{"formula": "amorphous ZrO2 between TiN(001) electrodes with 5.2 more O per nm²", "case": "O atom (bonded to 1 Ti at 1.77 Å and 1 Zr at 2.01 Å with an angle of 137°; 2.0 Å into the amorphous ZrO2 from the electrode's outer plane) in a stack", "xc": "r2SCAN ΔSCF", "remark": "atoms' shifts narrowly missed their lab check; one small model of the interface; the shift's zero is unsure by a few tenths of an eV", "core-level O 1s binding-energy shift (relative to the mean line 3 to 5.5 Å from the metal in the amorphous ZrO2) [eV]": -0.31}
{"formula": "hafnon (HfSiO4)", "case": "v(O)–B(Si) complex, lowest formation energy configuration for each q", "xc": "DFT (r2SCAN)", "remark": "not checked against measurements", "lowest principal value of the elastic dipole (positive if it expands the crystal) (charge +1, Fermi level at the valence band top) [eV]": -12.5, "middle principal value of the elastic dipole (positive if it expands the crystal) (charge +1, Fermi level at the valence band top) [eV]": -10.7, "highest principal value of the elastic dipole (positive if it expands the crystal) (charge +1, Fermi level at the valence band top) [eV]": -0.7}
{"formula": "Si", "case": "point defect Zn(Si), charge 0, spin 1, about C3v symmetry, nucleus: Si with 3 Si at 2.33 to 2.35 Å and 1 Zn at 2.45 Å, 2.45 Å from the atom with the most spin, mean of 3 alike", "xc": "DD-PBE0 on HSE06 geometries", "remark": "the ground state is unsure; sensitive to the k-mesh; the isotropic part lacks core polarization", "isotropic ²⁹Si hyperfine coupling a [MHz]": -31.5, "axial ²⁹Si hyperfine coupling b (A∥ = a + 2b) [MHz]": -12.7}
{"formula": "a-Al2O3 with an OH site density of 7.2 sites/nm²", "case": "reaction C2H2N3* + H2 → triazole + H* at a full inhibitor layer of 1,2,4-triazole (bound by triazole + OH* → C2H2N3* + H2O; 2.7 per nm²), 10 Pa gas pressure, 1.11 nm² cell", "xc": "transition-state theory on HSE06-D3(BJ)//r2SCAN+rVV10", "remark": "r2SCAN+rVV10 missed its lab check on layers' densities and losses; one patch of a glass that a learned potential made; the slab has a lower form", "log10 of the net rate per site in s⁻¹, ignoring competing reactions (150 °C)": -29.2, "log10 of the net rate per site in s⁻¹, ignoring competing reactions (250 °C)": -23.1, "log10 of the net rate per site in s⁻¹, ignoring competing reactions (350 °C)": -18.9, "log10 of the net rate per site in s⁻¹, ignoring competing reactions (450 °C)": -15.9}
{"formula": "first TS of Si-N bond scission by H3PO4 in aqueous solution (Si(NH2)(OH)2-NH2 cluster model of silicon nitride)", "case": "3 further explicit waters, etchant at 1 mol/L, associative path; at this point: Si-O forms", "xc": "B3LYP-D4/C-PCM", "Si-N distance (bond to the leaving group) [Å]": 1.854, "magnitude of the imaginary frequency [cm-1]": 89, "Si-O distance (forming bond) [Å]": 2.698, "angle between the forming bond and the bond to the leaving group [degrees]": 169}
{"formula": "4H-SiC", "case": "point defect N(C), polytype 4H, site C_h, q = +1, carrier scattering excluded, direction-averaged", "xc": "HSE06 (partly with r2SCAN force constants) + T-matrix and Boltzmann transport", "remark": "the same calculation in r2SCAN missed its lab check on dopants that give free carriers; the defect's scattering is probably a little low", "lattice thermal conductivity at 300 K (1e17 defects/cm³) [W/(m K)]": 472, "lattice thermal conductivity at 300 K (1e18 defects/cm³) [W/(m K)]": 471, "lattice thermal conductivity at 300 K (1e19 defects/cm³) [W/(m K)]": 470, "lattice thermal conductivity at 300 K (1e20 defects/cm³) [W/(m K)]": 455, "lattice thermal conductivity at 300 K (1e21 defects/cm³) [W/(m K)]": 374}
{"formula": "Gd-doped tetragonal (P42/nmc) Hf0.5Zr0.5O2 with Gd on 6.25% of cation sites and compensating vacancies on 1.56% of O sites", "case": "polar-phase (001) in-plane lattice, ε_∥ = +1%, this phase in its lowest-energy epitaxial orientation, single quasirandom Hf15Zr15Gd2O63 supercell", "xc": "DFT (PBEsol)", "remark": "not checked against measurements; the tetragonal cell is distorted, and is tetragonal only on average", "shortest edge of the pseudocubic cell [Å]": 5.077, "middle edge of the pseudocubic cell [Å]": 5.103, "longest edge of the pseudocubic cell [Å]": 5.312}
{"formula": "the aqueous cleavage of the Si-O bond of Si(CH3)3-OSiH3 (a cluster model of a low-k organosilicate) by F⁻", "case": "3 further explicit waters, etchant at 1 mol/L, associative path", "xc": "B3LYP-D4/C-PCM", "remark": "this method missed its lab check", "Gibbs energy rise at 25 °C (between the two points that set ωB97M-V's barrier) [kJ/mol]": 99.6}
{"formula": "ligand-dissociation step Ru(CH2C(CH)CH2)* ⟶ Ru* + CH2C(CH)CH2* at the Ru(10-15) surface", "xc": "r2SCAN+rVV10//rev-vdW-DF2", "remark": "the same calculation in rev-vdW-DF2 missed its lab check; the barrier may be too low, as DFT didn't follow the whole path", "activation barrier from the adsorbed reactant [eV]": 0.60}
{"formula": "the gas-phase reaction Co(CO)3(NO) → Co(CO)3 + NO", "xc": "a collision-limit estimate on ωB97M-V//PBE0-D3(BJ) with Lindemann falloff", "remark": "not checked against measurements; spin-contaminated", "log10 of an upper bound on the rate constant in s⁻¹ (300 °C, in 100 Pa of N2)": 2.8}
{"formula": "amorphous In-Ga-Zn-O (In:Ga:Zn = 2:2:1)", "case": "Ga atom (bonded to 5 O; 2.42 Å from the defect) at interstitial H (charge +1; as a hydroxyl; nearest metals Ga at 2.4 Å, Zn at 2.5 Å, Ga at 2.5 Å, Ga at 2.8 Å and In at 2.9 Å)", "xc": "DFT (r2SCAN)", "remark": "not checked against measurements; a learned potential made the glass; includes a lasting rearrangement of the glass; without the cell's charged background, about 0.2 eV higher per unit of positive charge; with the core hole its sign may differ", "initial-state Ga 1s binding-energy shift (relative to its element's mean in the defect-free film) [eV]": -0.01, "initial-state Ga 1s binding-energy shift (relative to the same atom without the defect) [eV]": 0.31}
{"formula": "SnCl4 adsorbed on OH-terminated amorphous SiO2 (4.1 OH nm⁻²)", "case": "undissociated, 0.69 molecules/nm²", "xc": "ωB97M-V//r2SCAN+rVV10", "remark": "the same calculation in r2SCAN+rVV10 missed its lab check; one small patch, and a learned potential made the glass; the surface is metastable, as it has a lower form", "adsorption energy (negative if bound) [eV]": -0.75}
{"formula": "amorphous In-Ga-Zn-O (In:Ga:Zn = 2:1:1)", "case": "O atom (bonded to 2 In and 1 Zn; 3.81 Å from the defect) at an O vacancy holding two H (charge +2; as one H on metal and a hydroxyl; the missing O was bonded to 3 In and 1 Zn; nearest metals Zn at 1.8 Å, In at 2.1 Å, In at 2.4 Å, In at 2.4 Å and Ga at 3.8 Å)", "xc": "DFT (r2SCAN)", "remark": "not checked against measurements; a learned potential made the glass; without the cell's charged background, about 0.2 eV higher per unit of positive charge; with the core hole its sign may differ", "initial-state O 1s binding-energy shift (relative to its element's mean in the defect-free film) [eV]": -0.07, "initial-state O 1s binding-energy shift (relative to the same atom without the defect) [eV]": 0.27}
{"formula": "glassy Ga2O3", "case": "O atom (bonded to 3 Ga; 3.11 Å from the defect) at interstitial H (charge -1; as a hydroxyl; nearest metals Ga at 2.4 Å, Ga at 2.4 Å, Ga at 2.8 Å, Ga at 3.0 Å and Ga at 3.3 Å)", "xc": "DFT (r2SCAN)", "remark": "such values missed their lab check; a learned potential made the glass; metals trap two of the electrons, and in HSE06 such forms are almost never as stable as charge +1; includes a lasting rearrangement of the glass", "quadrupole coupling C_Q of ¹⁷O [MHz]": 5.02, "field-gradient asymmetry η": 0.67}
{"formula": "NiCl2 surface with (10-14) orientation", "case": "reaction Ni* + 2 Cl* + PF3(g) → Ni vacancy + NiCl2(PF3)(g) at a top Ni atom (originally bonded to 5 Cl), 1.44 nm² supercell", "xc": "ωB97M-V//r2SCAN+rVV10", "remark": "not checked against measurements; another spin state is close in energy", "overall reaction energy per atom removed [eV]": 3.01}
{"formula": "Mo in place of one Si atom 2.7 Å below the Si-terminated hexagonal MoSi2(10-11) surface", "xc": "BEEF-vdW on rescaled rev-vdW-DF2 geometries", "remark": "the same calculation in rev-vdW-DF2 missed its lab check on pure metals", "substitution energy (Mo taken from solid Mo, Si returned to solid Si) [eV]": 1.75, "segregation energy (from the like site 4.5 Å deep, negative if this site is favored) [eV]": -0.54}
{"formula": "the reaction SiClF* → SiF* + Cl* on Si-terminated IrSi(011) (axes b < a < c)", "xc": "optB88-vdW//rev-vdW-DF2", "remark": "not checked against measurements", "reaction energy (each species adsorbed separately) [eV]": 0.08}
{"formula": "Σ5 (310)[001] symmetric tilt grain boundary in bcc Mo", "xc": "DFT (PBEsol)", "remark": "the same calculation in r2SCAN missed its lab check", "grain boundary energy [J/m²]": 1.798}
{"formula": "TiO2:La,W (rutile, 2 La_Ti + 1 W_Ti in 8 f.u.)", "case": "most stable of the configurations tested, unstressed, P1 space group", "xc": "r2SCAN+rVV10", "remark": "not checked against measurements; the rutile cell is partly reconstructed", "share of O in the valence band edge": 0.97, "share of Ti in the conduction band edge": 0.54, "share of W in the conduction band edge": 0.32, "share of O in the conduction band edge": 0.12}
{"formula": "beta-Si3N4", "case": "point defect Ir(i), N↑ − N↓ equivalent to 0 μB at q = +3 and 1 μB at q = +2", "xc": "HISS", "remark": "this method missed its lab check", "transition level above valence band (+3/+2) [eV]": 0.87, "transition level below conduction band (+3/+2) [eV]": 5.76}
{"formula": "cubic diamond (C)", "case": "point defect K(i)", "xc": "hybrid DFT (HSE06)", "remark": "this charge state isn't settled", "distance from the K atom to its nearest neighbour, C (charge -1) [Å]": 1.85, "distance from the K atom to its nearest neighbour, C (charge -2) [Å]": 1.88}
{"formula": "monoclinic HfO2", "case": "H(i)–v(Hf) complex, charge -1, at a 3-fold site of O, C1 symmetry, local vibrational mode: the 2nd highest of 3, shared by the defect's O and H", "xc": "DFT (r2SCAN)", "remark": "its lab check passed, but had no case like this; the structure may be metastable in r2SCAN; the structure changed as it relaxed", "isotope shift of the harmonic wavenumber (D in place of the defect's H) [cm-1]": -6.4, "harmonic H/D wavenumber ratio (D in place of the defect's H)": 1.007, "isotope shift of the harmonic wavenumber (¹⁸O in place of ¹⁶O at the defect's O) [cm-1]": -8.1, "isotope shift of the harmonic wavenumber (¹⁸O in place of ¹⁶O at an O 1.47 Å from the defect's O) [cm-1]": -7.0}
{"formula": "Co_4 on clean MgO(100)", "case": "not reacted with the substrate", "xc": "r2SCAN+rVV10", "remark": "this method missed its lab check; the flat form isn't level", "energy of the heaped or upright form less the flat-lying form [eV]": -0.42}
{"formula": "gaseous Nb(NtBu)F", "case": "name: (tert-butylimido)fluoroniobium", "xc": "ωB97M-V//ωB97X-D3(BJ)", "ground-state spin multiplicity": 3}
{"formula": "low-density amorphous InGaZnO4 (5.24 g/cm³)", "case": "Ga atom (neighbours O at 1.85, 1.85, 1.86 and 1.93 Å; nearest metal Ga at 3.02 Å; 2.45 Å from the defect) at interstitial H (charge +1; as a hydroxyl; nearest metals Ga at 2.5 Å, Zn at 2.7 Å, In at 2.9 Å, Ga at 3.0 Å and In at 3.0 Å)", "xc": "HSE06 ΔSCF on r2SCAN geometries", "remark": "not checked against measurements; a learned potential made the glass; without the cell's charged background, about 0.2 eV higher per unit of positive charge", "core-level Ga 2p binding-energy shift (relative to its element's mean in the defect-free film) [eV]": 0.60}
{"formula": "O vacancy near where Al2O3 meets the cation-terminated (001) face of In0.5Ga0.5As", "case": "0.1 Å into the In0.5Ga0.5As from interface 1, the upper cation-terminated (001) face of In0.5Ga0.5As against Al2O3, total charge +2, reaction: H in the O vacancy + H on a nearby anion → the vacancy + H2", "xc": "DFT (r2SCAN)", "remark": "one path at one site in one model; the products have a lower arrangement; not checked against measurements", "reverse barrier [eV]": 0.12, "reaction energy (final less initial state) [eV]": 1.24}
{"formula": "iridium (111) substrate carrying an adsorbed layer of atomic aluminum", "case": "supercell area of 1.03 nm²", "xc": "optB88-vdW//rev-vdW-DF2", "remark": "not checked against measurements", "mean formation energy per adsorbate (13.6 per nm², against Al(s)) [eV]": -1.12, "mean formation energy per adsorbate (15.5 per nm², against Al(s)) [eV]": -0.98}
{"formula": "Ti(HBr)NBr2* → TiNBr2* + HBr* on N/Ti-terminated TiN(100)", "xc": "harmonic transition-state theory on r2SCAN+rVV10//rev-vdW-DF2", "remark": "the same calculation in rev-vdW-DF2 missed its lab check on barriers; a bond is so stretched that an adsorbate may be little more than its pieces; freeing the products takes more than this barrier; a reactant or product has no intact minimum", "log10 of the forward rate constant in s⁻¹ (200 °C)": 11.8, "log10 of the forward rate constant in s⁻¹ (300 °C)": 11.9, "log10 of the forward rate constant in s⁻¹ (400 °C)": 12.0}
{"formula": "one Ti atom on free-standing monolayer 1H-MoS2 with a 21.8° tilt boundary of pentagons and heptagons, with S-S bonds", "xc": "r2SCAN+rVV10", "remark": "not checked against measurements; the atom falls into the opening, which then holds it; a hop in from further out wasn't calculated; leaving the opening costs more", "barrier to pass through the sheet from where it lands [eV]": 0.00}
{"formula": "gas-phase reaction SiCl3(OCH2CF3) → SiCl3 + OCH2CF3", "xc": "ωB97M(2)//PBE0-D3(BJ)", "remark": "not checked against measurements", "bond dissociation enthalpy at 298 K [kJ/mol]": 493.3}
{"formula": "(Zn, Mo)-codoped GaN in the rocksalt structure (12.5% and 4.17% of cation sites, respectively)", "case": "0 GPa, Ga40Zn6Mo2N48 quasirandom supercell, single configuration", "xc": "r2SCAN+rVV10", "mean Bader charge of Ga [e]": 1.75, "mean Bader charge of Zn [e]": 1.22, "mean Bader charge of Mo [e]": 2.31, "mean Bader charge of N [e]": -1.71}
{"formula": "solid Ti(C13H21)(Me)3 (C13H21 has SMILES CC(C)(C)c1cc[c-](C(C)(C)C)c1)", "case": "molecular crystal, space group P21/c, 4 formula units per primitive cell, hypothetical packing copied from the Hf analogue", "xc": "rev-vdW-DF2", "density [g/cm³]": 1.101, "lattice constant along the unique axis [Å]": 9.574}